First-principles data

With r²SCAN+rVV10, we obtain for Sr$_2$Cd$_2$I (P6$_3$/mmc, #194) an E$_f$ of -0.80 eV per atom.
With DFT (r2SCAN), we obtain for Na2NiRuAs2 (P4/nmm) an E$_f$ of -0.46 eV per atom.
Calculations on TaNCl (Pmmn, #59) with r²SCAN+rVV10 yield an E$_f$ of -1.42 eV per atom.
With r²SCAN+rVV10, we obtain for BiInSe$_3$ (R3m, #160) an E$_f$ of -0.52 eV per atom.
With r²SCAN+rVV10, we obtain for CaBi2SnI4 (P-3m1) an E$_f$ of -0.86 eV per atom.
With DFT (r2SCAN), we obtain for LiCu$_3$S$_8$ (C2/m, #12) an E$_f$ of -0.31 eV per atom.
With DFT (r2SCAN), we obtain for AgYTe2 (P-421m) an E$_f$ of -1.09 eV per atom.
With r²SCANh, we obtain for NaLiCo$_2$S$_4$ (P$\bar{3}$m1, #164) an E$_f$ of -0.89 eV per atom.
With DFT (r2SCAN), we obtain for ZnBe(SeCN)$_4$ (I$\bar{4}$, #82) an E$_f$ of -0.03 eV per atom.
Calculations on Tl$_2$S (P6$_3$/mmc, #194) with r²SCAN+rVV10 yield an E$_f$ of -0.39 eV per atom. In the lab, Tl2S (R-3) shows a formation enthalpy of -97.1 kJ/mol (298 K).
With DFT (r2SCAN), we obtain for BaGa$_2$Se$_2$S$_2$ (Cccm, #66) an E$_f$ of -1.33 eV per atom.
Calculations on KBeP (P4/nmm) with hybrid DFT (HSE06) yield an E$_f$ of -0.45 eV per atom.